## Ca₅AuGa₂ [I4/mcm]
r2SCAN results
shear modulus: 7.3 GPa
Young's modulus: 20.5 GPa
Poisson coefficient: 0.40
ρ: 3.91 g/cm3
inverse volume compressibility: 35.6 GPa
universal elastic anisotropy index: 13